Computed values

When the reaction O-H* + Zr(NMe2)4 → O-Zr(NMe2)3* + HNMe2 (Zr(NMe2)4 = tetrakis(dimethylamido)zirconium) at a full inhibitor layer of acetic acid (bound by AcOH + OH* → C2H3O2* + H2O; 3.4 per nm²) on amorphous SiO2 with 4.1 OH per 100 Å² of surface (supercell area of 1.45 nm²) is calculated with HSE06-D3(BJ)//r2SCAN+rVV10 (remark: not checked against measurements; from a constrained structure, not a true saddle; one patch of a glass that a learned potential made; the slab has a lower form), the transition-state energy referenced to the reactants at infinite separation is 0.23 eV and the activation energy Ea referenced to the adsorbed state is 1.23 eV.
We ran rev-vdW-DF2//r2SCAN+rVV10 on the reaction MoO2Cl2 → MoO2Cl* + Cl* at a full inhibitor layer of ethanol (bound by EtOH → C2H5O* + ½ H2; 5.7 per nm²), less one molecule per cell, on clean ruthenium (0001) surface (supercell area of 1.57 nm²) (remark: not checked against measurements; the inhibitors move aside, over an unknown barrier; the top may be a constrained point on the way into the layer) and found that its transition-state energy referenced to the reactants at infinite separation is -0.24 eV.
When the reaction [C5H4N]* + Mo(NtBu)2(NMe2)2 → NMe2* + [C5H4N]Mo(NtBu)2(NMe2)* (Mo(NtBu)2(NMe2)2 = bis(tert-butylimido)bis(dimethylamido)molybdenum) at a full inhibitor layer of pyridine (bound by pyridine → C5H4N* + ½ H2; 4.7 per nm²) on clean tungsten (110) surface (supercell area of 1.48 nm²) is calculated with r2SCAN+rVV10 (remark: not checked against measurements; from a constrained structure, not a true saddle), the transition-state energy referenced to the reactants at infinite separation is 4.43 eV and the activation energy Ea referenced to the adsorbed state is 5.17 eV.
We ran ωB97M-V//r2SCAN+rVV10 on the reaction [C5H7O2]* + Hf(OiPr)4 → OiPr* + [C5H7O2]Hf(OiPr)3 (Hf(OiPr)4 = tetraisopropoxohafnium) at a full inhibitor layer of acetylacetone (enol) (bound by Hacac + NH2* → C5H7O2* + NH3; 3.4 per nm²), less one molecule per cell, on amorphous Si3N4 with 4.3 NH2 and 4.3 NH per 100 Å² of surface (supercell area of 1.16 nm²) (remark: not checked against measurements; its edge-sharing tetrahedra may be unusually reactive; one patch of a glass that a learned potential made; the slab has a lower form) and found that its transition-state energy referenced to the reactants at infinite separation is 1.50 eV, its ΔE_rxn (separated reactants → adsorbed products) is -0.88 eV and its energy of the separated products relative to the separated reactants is -0.47 eV.
We ran HSE06-D3(BJ)//r2SCAN+rVV10 on the reaction Hf(NEtMe)4 → HfC12H32N4(H)* (in which the surface's O-H bond parts, with what it took from the surface in brackets; Hf(NEtMe)4 = tetrakis(ethylmethylamido)hafnium) at a full inhibitor layer of trimethoxy(propyl)silane (bound by Si(nPr)(OMe)3 + H* → SiC5H13O2* + CH4O; 2.5 per nm²), less one molecule per cell, on amorphous HfO2 with 6.7 OH per 100 Å² of surface (supercell area of 1.19 nm²) (remark: not checked against measurements; one patch of a glass that a learned potential made) and found that its transition-state energy referenced to the reactants at infinite separation is -0.56 eV, its TS energy on the inhibited surface relative to that on the uninhibited surface, each at its best site is 1.19 eV and its ΔE_rxn (separated reactants → adsorbed products) is -0.80 eV.
We ran HSE06-D3(BJ)//r2SCAN+rVV10 on the reaction O-[C4H12NSi]* + HfCl4 → O-HfCl3* + [C4H12NSi]Cl* at a full inhibitor layer of (dimethylamino)trimethylsilane (bound by SiMe3(NMe2) → SiC4H12N* + CH3*; 0.9 per nm²) on bare amorphous Al2O3 (1.11 nm² cell) (remark: not checked against measurements; from a constrained structure, not a true saddle; one patch of a glass that a learned potential made) and found that its transition-state energy referenced to the reactants at infinite separation is -0.16 eV and its activation energy Ea referenced to the adsorbed state is 2.52 eV.